* Cs2IrBr4Cl2 [I4/mmm]: r2SCAN+rVV10 volume 31 Å³/atom